| Compound | Symmetry | Case | measured | Method | Remark | Result |
|---|---|---|---|---|---|---|
| Co2TaSi3 | P-4m2 | - | - | HSE06 | - | average volume per atom 13.7 Å^3/atom |
| SrLiSb | P-6m2 | - | - | r2SCAN | - | enthalpy of formation -1.04 eV/atom |
| Rh3Pt3Au2Zn4 | I4/mmm | -0.8% [001] uniaxial strain | - | r2SCAN-L | - | density of states within about 0.4 eV of the Fermi energy 0.673 states/eV per atom |
| MgSiO3 | R32 | P = 2 GPa | MgSiO3 (enstatite, Pbca) at ambient pressure: band gap = 8.8 eV (300 K, normal-incidence specular reflectance) | evGW0@r2SCAN | - | calculated smallest direct gap 8.995 eV |
| HgPb2I3Cl | Cm | - | - | r2SCAN | - | one-third of the trace of the high-frequency dielectric tensor 4.151; zero-frequency electronic refractive index (directional average) 2.038 |
| RbCdIrIBr3Cl2 | P1 | - | - | r2SCAN | - | enthalpy of formation -1.12 eV/atom |
| BaScAu2 | P4/mmm | - | - | AM05 | - | enthalpy of formation -0.64 eV/atom |
| Cu2MnSiSe2Te2 | Fmm2 | - | - | r2SCAN | - | net magnetic moment μ 0.62 μ_B/atom |
| Ba2AuO2F | R-3m | - | - | PBEsol | doubtful | directional harmonic mean hole mass ⟨1/m_h*⟩⁻¹ 3.670 m0 |
| CsLiMnTe2 | I-4m2 | -0.8% equibiaxial strain in (001) | - | LAK | not the ground state | net magnetic moment μ 1.00 μ_B/atom |
| Mo2SSe3 | C2/m | fixed Zr2SSe3 cell | - | r2SCAN+rVV10 | - | ⟨d_NN⟩ 2.517 Å; mean Mo-site bond distance (CN = 6) 2.599 Å |
| Ag2CdSiO4 | I-42m | - | - | r2SCAN+rVV10 | - | electron band mass 0.29 m0 |
| Mg3V2O8 | Cmce | +1% equibiaxial strain in (001) | - | GAM | - | energy difference ΔE with respect to the unstrained lattice 0.996 meV per atom; mean biaxial stress (tension positive) 1.759 GPa |
| LaAuZn2Sn | I4mm | on the lattice of SrAuZn2Sn | - | r2SCAN | - | electrical resistivity at 300 K 29.7 uOhm cm |
| Na2AcBiSe4 | P2/m | - | - | r2SCAN+SOC | - | average volume per atom 28.8 Å^3/atom |
| Ta2WNb2 | I4mm | - | - | mBEEF | - | density of states within about 0.2 eV of the Fermi energy 1.148 states/eV per atom |
| Ba2RuInO6 | Fm-3m | - | - | r2SCAN | not the ground state | lowest optical-branch frequency at the BZ center (negative for an imaginary mode) 71.76 1/cm |
| Ga4As2BiP | I-4 | +1.6% equibiaxial strain in (110), other strain components zero | - | PET-OMat-S (machine-learned potential) | - | lowest optical-branch frequency at the BZ center (negative for an imaginary mode) 62.05 1/cm |
| Rb2LiTlI4 | P2/m | - | - | AK13 | - | calculated band-gap energy 4.85 eV |
| NaGaAsH | P3m1 | - | - | PBEsol | doubtful | one-third of the trace of the high-frequency dielectric tensor 8.646; zero-frequency electronic refractive index (directional average) 2.941 |
| YLuO2H2 | P-4m2 | - | - | PBEsol | - | directional harmonic mean hole mass ⟨1/m_h*⟩⁻¹ 1.558 m0; Voigt–Reuss–Hill shear modulus 80.50 GPa; E_VRH 202.4 GPa; elastic stiffness coefficient c11 244.2 GPa; elastic stiffness coefficient c12 91.01 GPa |
| Mo5Al | Cmmm | - | - | PET-OMat-S (machine-learned potential) | without LO-TO splitting | ω_max(Γ) 341 1/cm |
| Ta2MnRu | Fm-3m | - | - | PBEsol | - | elastic stiffness coefficient c44 87.36 GPa; isotropic Poisson ratio (VRH) 0.362; polycrystalline longitudinal sound velocity 5.058 km/s; shear sound speed (polycrystalline) 2.350 km/s; Debye temperature from elastic wave velocities 321.6 K |
| ZrWSSe3 | P3m1 | - | - | r2SCAN+rVV10 | - | mass density 6.769 g/cm3; ⟨d_NN⟩ 2.573 Å; a-axis lattice constant 3.461 Å; cell parameter along the c axis 12.86 Å; mean Zr-site bond distance (CN = 6) 2.602 Å |
| LaCuPdIn | R3m | - | - | PET-OMat-S (machine-learned potential) | - | lowest optical-branch frequency at the BZ center (negative for an imaginary mode) 49.16 1/cm |
| Cs2NaLuI6 | Fm-3m | - | - | PBEsol | - | isotropic Poisson ratio (VRH) 0.284; polycrystalline longitudinal sound velocity 2.266 km/s; shear sound speed (polycrystalline) 1.244 km/s; Debye temperature from elastic wave velocities 117.6 K |
| Ca2SSe | P4/mmm | -1.5% equibiaxial strain in (001) | - | HSE06 | - | calculated smallest direct gap 3.152 eV |
| CuAlS2 | P63/mmc | -1.2% uniaxial strain along [11-20] | - | PBEsol | - | energy difference ΔE with respect to the unstrained lattice 0.917 meV per atom; σ_uniaxial (tensile > 0) -1.258 GPa |
| Ca2AuZn3 | Cm | - | - | PBEsol | without LO-TO splitting | ω_max(Γ) 200 1/cm |
| CaH2CdO2Cl2 | P3m1 | - | - | BEEF-vdW | - | bulk modulus 26 GPa |
| Sr4MnCuO6 | C2/m | - | - | r2SCAN | - | mean Cu–neighbor distance (4 nearest neighbors) 2.027 Å; mean Mn–neighbor distance (4 nearest neighbors) 1.901 Å |
| TaNb4N5 | P-6m2 | - | - | HSE06 | - | density of states within about 0.2 eV of the Fermi energy 0.027 states/eV per atom; Voigt–Reuss–Hill shear modulus 257.1 GPa; E_VRH 621.9 GPa; elastic stiffness coefficient c11 668.8 GPa; elastic stiffness coefficient c12 216.1 GPa; elastic stiffness coefficient c13 141.2 GPa |